{"formula": "H-covered Si(001)-2×1, calculated in a cell of four dimers", "case": "reaction H* + H* → H2(g) (recombinative desorption) at the two atoms of one dimer (Si-H and Si-H), 1.18 nm² cell", "xc": "HSE06-D3(BJ)//r²SCAN+rVV10 with a ωB97M-V cluster correction", "remark": "r2SCAN+rVV10 missed its lab check on barriers", "Ea [eV]": 2.86, "activation energy of the reverse reaction starting from the adsorbed products [eV]": 0.64}